Computed values

r²SCAN+rVV10 gives VS2 (P63mc, no. 186) a magnetic moment per atom of 0.33 μB per atom.
r²SCAN+rVV10 predicts that Ba7Br2Cl12 (P-6, no. 174) has a CBM effective mass of 0.65 m₀.
r2SCAN meta-GGA gives Zn2Cu4Ca3 (C2/m, no. 12) a spectral width of the indefinite-permittivity range of 0.00 eV and an average interband ε₂ between 800 and 2500 nm of 31.
r2SCAN meta-GGA gives ZnPtYCa (Amm2, no. 38) a zinc electric field gradient (Vzz) of 5.85 ×10²¹ V/m², an EFG asymmetry parameter η at the Zn site of 0.55, a modulus of the zinc nuclear quadrupole coupling e²Qq/h of 17.3 MHz and a max. NQR freq. (Zn) of 4.92 MHz.
r2SCAN meta-GGA predicts that LaAuZn4 (Cmcm) has a real part of the relative permittivity at 633 nm of -12 and an ε2 at 633 nm of 14.
r2SCAN meta-GGA predicts that Ag3PdBa3 (C2/m, no. 12) has a D(EF) of 0.60 per eV per atom.
r²SCAN+rVV10 predicts that BiSnAu2 (Pmmn, no. 59) has a D(EF) of 0.37 per eV per atom.
r2SCAN meta-GGA gives MoGdO4Cl (C2/m, no. 12) an average Bader volume per Gd atom of 14.5 Å3, an average Bader volume per Mo atom of 11.0 Å3, an average Bader volume per O atom of 16.4 Å3 and an average Bader volume per Cl atom of 31.3 Å3.